crystal	space group	case	functional	remark	result
clean TiN(111) surface with titanium termination	-	etch step CHF3(g) → CHF2 (on 3 Ti) + F (on 3 Ti) (CHF3 breaking its C-F bond), 0.93 nm² supercell	r2SCAN+rVV10	not checked against measurements; its electronic state is in doubt; r2SCAN+rVV10's magnetism here may be an artefact	reverse barrier 3.93 eV
transition state of the gas-phase oxidative addition Ru(C2H5)Cp(CO) + HBr → RuH(C2H5)CpBr(CO)	-	reaction path with 2S+1 = 1	ωB97X-D3(BJ)	-	Br-H distance (breaking bond) 1.44 Å; Br-H Mayer bond order (breaking bond) 0.88; Ru-Br distance (forming bond) 2.65 Å; Ru-Br Mayer bond order (forming bond) 0.43; Ru-H distance (forming bond) 2.42 Å; Ru-H Mayer bond order (forming bond) 0.06
decomposition of adsorbed Rh(CH2CHCH2)(CO)2 to adsorbed Rh(CH2CHCH2)(CO) and CO over the rhodium (211) surface with 7.5 preadsorbed CO per square nanometer	-	supercell area of 1.07 nm²	harmonic transition-state theory on rev-vdW-DF2	this method missed its lab check on clean surfaces' barriers; the layer rearranges into a higher form than its reference, and a lower one may exist; may be too fast, as any rise to the separated fragments isn't counted	log10 of the forward rate constant in s⁻¹ (200 °C) 7.7; log10 of the forward rate constant in s⁻¹ (300 °C) 8.6; log10 of the forward rate constant in s⁻¹ (400 °C) 9.3
B2H6 on the bare GaN(10-10) surface	-	coverage 1.01 per nm², reacted: 1 of its B on 1 N, 1 of its H on 1 Ga, rearranged, and in the adsorbate 1 B-H bond opened	HSE06-D3//r2SCAN+rVV10	not checked against measurements; other products may be lower	reactive adsorption energy from the gas (negative if exothermic) -2.22 eV
a-Ga2O3	-	Ga atom (with a share of the trapped electrons; neighbours O at 1.90, 1.92 and 1.93 Å; nearest metal Ga at 2.42 Å; 1.56 Å from the defect) at an O vacancy with one H 2.1 Å away (charge -1; as H on metal; the missing O was bonded to 3 Ga; the metals nearest to the vacant site are Ga at 1.4 Å, Ga at 1.6 Å, Ga at 2.2 Å, Ga at 3.2 Å and Ga at 3.6 Å)	HSE06 ΔSCF on r2SCAN geometries	not checked against measurements; a learned potential made the glass; metals trap two of the electrons; without the cell's charged background, about 0.2 eV higher per unit of positive charge	core-level Ga 2p binding-energy shift (relative to its element's mean in the defect-free film) -0.54 eV
ligand redistribution AlF3(g) + SiCl(CH3)3(g) → AlClF2(g) + SiF(CH3)3(g)	-	-	transition-state theory with Eckart tunneling on CCSD(T)//ωB97X-D3(BJ)	not checked against measurements; overstated, as the saddle lies below the reactants	log10 of the rate constant in cm³ molecule⁻¹ s⁻¹ (100 °C, high-pressure limit) -13.0; log10 of the rate constant in cm³ molecule⁻¹ s⁻¹ (200 °C, high-pressure limit) -13.3; log10 of the rate constant in cm³ molecule⁻¹ s⁻¹ (300 °C, high-pressure limit) -13.5; log10 of the rate constant in cm³ molecule⁻¹ s⁻¹ (400 °C, high-pressure limit) -13.6
BAs (F-43m) with Be on 3.12% of the B sites (1.1×10²¹ cm⁻³)	-	periodic array of neutral dopants, at the undoped r2SCAN lattice, no spin-orbit coupling	LAK on r2SCAN geometries	not checked against measurements	band velocity relative to the undoped band's (corrected for the array's band folding, at the Fermi surface) 0.98; spectral weight kept by the unfolded band (at the Fermi surface) 92 %; share of the band on Be (at the Fermi surface) 3.2 %; share of the band on the replaced atom before doping (at the Fermi surface) 1.4 %
short-circuited Mo(110)/Hf0.5Zr0.5O2(001)/Mo(110) capacitor with a polar Pca2_1 film	-	8 cation planes thick, ordered alloy, bcc Mo strained to fit the film, abrupt single-domain model, polarization counted from cubic fluorite, with Sr in place of all the outermost cations and 1 O removed for each outermost cation at its top interface, at the bottom electrode	r2SCAN+rVV10	this method missed its lab check; includes any change in the interface's bonding	change in the electron barrier on polarization switching (pointing away from the electrode minus toward it) 0.42 eV; effective screening length 0.033 Å
crystalline Ge(001) with a nitrided GeO2 overlayer	-	N atom (bonded to 3 Ge at 1.82 to 1.88 Å; 3.7 Å from the defect's centre; 0.9 Å into the amorphous GeO2 from the interface) at a Ge dangling bond (backed by three Ge) (charge 0; spin moment 1 μB; 0.9 Å into the Ge from the interface) in a stack	r2SCAN ΔSCF on HSE06 geometries	atoms' shifts narrowly missed their lab check; one small model of the interface; the mean of any spin-split line	core-level N 1s binding energy (from the valence band maximum of Ge, calibrated to one measured line) 397.64 eV
(0001)-oriented β-Si3N4 with surface concentrations of 6.0 × 10¹⁴ NH2/cm² and 6.0 × 10¹⁴ NH/cm²	-	Si atom (in Cl4Si2; bonded to 3 Cl and Si) of the adsorbed product of the step N-Si(SiCl3)Cl2* + H → N-Si(SiCl3)Cl* + HCl (earlier: Si2Cl6 binds at N-H and loses Cl as HCl; SiCl3 = trichlorosilyl), adsorbed at an areal density of 0.67/nm²	PBEsol ΔSCF on r2SCAN+rVV10 geometries	its lab check passed, but had no case like this; the product may have lower forms	core-level Si 2p3/2 binding energy (from the vacuum level of the adsorbate-free surface, calibrated to one measured line) 106.81 eV; core-level Si 2p3/2 binding-energy shift (relative to the substrate's own line) 2.26 eV
α-cristobalite SiO2(101) terminated by 4.9 non-geminal single silanol groups per nm²	-	reaction O-VO(OiPr)2* + H2O → O-V(OH)2(OiPr)2* (addition across a double bond; following O-H* + VO(OiPr)3 → O-VO(OiPr)2* + iPrOH; the grafted V is bonded to one O of the surface), 1.63 nm² supercell	transition-state theory on rev-vdW-DF2//r2SCAN+rVV10	not checked against measurements; a higher saddle may lie on the way	log10 of the rate constant of crossing the barrier in s⁻¹ (from the adsorbed state, 300 °C) 3.6; log10 of the rate constant of crossing the barrier in s⁻¹ (from the adsorbed state, 400 °C) 4.7
the second transition state in the aqueous cleavage of the Si-Si bond of Si(OH)F-Si on an edge of a ten-atom cage cut from silicon and capped with H, as on a (100) face (a cluster model of silicon) by NH2O⁻	-	3 further explicit waters, etchant at 1 mol/L, associative path; at this point: Si-Si breaks	ωB97M-V/SMD//B3LYP-D4	-	Si-Si Wiberg bond order (bond to the leaving group) 0.33; intrinsic atomic orbital charge on the central Si 1.48 e; intrinsic atomic orbital charge on the leaving Si -0.33 e
RhAl	Pm-3m	W on Al's site	optB86b-vdW on r2SCAN geometries	not checked against measurements	solution energy (against bulk W and bulk Al) 3.72 eV
amorphous multicomponent oxide with In, Ga and Zn cations in a mole ratio of 2:1:2	-	O atom (bonded to 2 In and 1 Ga; 3.89 Å from the defect) at interstitial H (charge +1; as a hydroxyl; nearest metals In at 2.6 Å, In at 2.7 Å, Ga at 2.7 Å, In at 2.8 Å and In at 3.0 Å)	r2SCAN meta-GGA	not checked against measurements; a learned potential made the glass; without the cell's charged background, about 0.2 eV higher per unit of positive charge; with the core hole its sign may differ	initial-state O 1s binding-energy shift (relative to its element's mean in the defect-free film) 0.14 eV; initial-state O 1s binding-energy shift (relative to the same atom without the defect) -0.20 eV
Al(111) (clean surface)	-	ordered monolayer of the phosphonic acid C8H19O3P (R-PO(OH)2 → RPO3* + H2, R = octyl), areal density 4.84 nm⁻², 1-molecule supercell	rev-vdW-DF2	the molecules pull a cation off the surface, and may etch it	number of gauche bonds in the tails 0 per cell; mean number of bonds to the surface 3 per molecule; mean bond length from the molecule's O to the surface's Al 1.80 Å
bond scission of adsorbed SiHF that gives SiH* and F* on iridium (100)	-	-	rev-vdW-DF2	this method missed its lab check	activation barrier from the adsorbed reactant 1.38 eV
H-terminated Ge(111) (one H per surface Ge atom)	-	etch step (*Ge)GeF3 + HCl(g) → *GeH + GeClF3(g) (HCl breaking the last Ge-Ge back bond; once the site has reacted with 2 HF), cell area 1.25 nm²	RPBE//r2SCAN+rVV10	not checked against measurements; may include the relief of strain in an etched pit	reaction energy (from the separated reactants to the separated products) -0.38 eV; reaction energy (from the separated reactants to the adsorbed products, before desorption) -0.15 eV; desorption energy of the gaseous product -0.23 eV
GaAs(110) with OH singly bound to each top Ga and H singly bound to each top As	-	etch step *Ga + *AsH + HF(g) + NH3(g) → *Ga-F + *AsH-H + NH3(g) (HF splitting its H-F bond over Ga and AsH, with NH3 as the proton's relay), 1.35 nm² supercell	RPBE//r2SCAN+rVV10	not checked against measurements; a better way to the gas may need less; other bonds change too; the surface is metastable, as it has a lower form	desorption energy of the gaseous product 0.27 eV
ordered Hf0.5Zr0.5O2	Pc	Rh dopant on a Hf site, M_tot = 1 μ_B at q = 0, M_tot = 0 μ_B at q = -1	HSE06 hybrid DFT	such energies were too low in their lab check	vertical emission energy if radiative (electron capture at charge 0) 2.78 eV; vertical photoionization energy (electron release from charge -1) 4.59 eV
bixbyite Y2O3	-	pair made of a Si dopant on an Y site and an O-site vacancy, charge +1, C1 symmetry, local vibrational mode: the highest of 3	r2SCAN meta-GGA	its lab check passed, but had no case like this	harmonic wavenumber 689 cm-1; harmonic wavenumber (³⁰Si in place of ²⁸Si at the defect's Si) 682 cm-1
extra Ge atom in hydrogenated amorphous silicon carbide (SiC:H) with 42% H	-	EF = Eg/2 above the VBM	PBEsol on r2SCAN geometries	not checked against measurements; the glass is a bond-switching model; no lower charge was tried	most stable charge state 0.00 e
TS of the oxidative addition Pt(CH3)2(CO)(g) + SiH2Cl2(g) → Pt(SiH2Cl)(CH3)2Cl(CO)(g)	-	reaction path with 2S+1 = 1	ωB97X-D3(BJ)	-	Si-Cl distance (breaking bond) 2.19 Å; Si-Cl Mayer bond order (breaking bond) 0.87; Pt-Si distance (forming bond) 2.56 Å; Pt-Si Mayer bond order (forming bond) 0.48; Pt-Cl distance (forming bond) 2.46 Å; Pt-Cl Mayer bond order (forming bond) 0.33
cubic Cu	Fm-3m	(100) cleavage through a layer of substitutional Y on Cu sites, 1 Y per 4 primitive in-plane unit cells (planar density 3.92 × 10¹⁴ cm⁻²), electrically neutral cell, fracture plane between layers initially 1.79 Å apart	r2SCAN+rVV10 on r2SCAN geometries	not checked against measurements	relaxed work of separation (both faces together) 2.71 J/m²
W5Si3	I4/mcm	W5Si3-type structure, in tension along [110], other stresses relaxed	r2SCAN meta-GGA	-	lowest phonon frequency (of the zone-centre optical modes, negative if imaginary, at 7.5% tensile strain) 2.32 THz; lowest phonon frequency (of the zone-centre optical modes, negative if imaginary, at 10% tensile strain) 1.66 THz